First-principles data

When F on O's site next to F on O's site in α-Al2O3 (R-3c) (charge -1, spin 1/2, about C1 symmetry, nucleus: Al with 5 O at 1.84 to 2.06 Å, 2.61 Å from the atom with the most spin) is calculated with r2SCAN on HSE06 geometries (remark: this charge is never the stable one; the isotropic part lacks core polarization), the ²⁷Al isotropic hyperfine coupling constant is 553 MHz and the ²⁷Al dipolar hyperfine coupling b (A_∥ = a_iso + 2b) is 22.6 MHz.

When Sb on N's site in wurtzite AlN (P63mc) (charge +3, spin 3/2, about C3v symmetry, nucleus: Al with 4 N at 1.84 to 1.96 Å and 1 Al at 2.55 Å, 4.62 Å from the atom with the most spin, mean of 3 alike) is calculated with DD-PBE0 on HSE06 geometries (remark: the ground state is unsure; the isotropic part lacks core polarization), the ²⁷Al isotropic hyperfine coupling constant is 3.61 MHz and the ²⁷Al dipolar hyperfine coupling b (A_∥ = a_iso + 2b) is 0.98 MHz.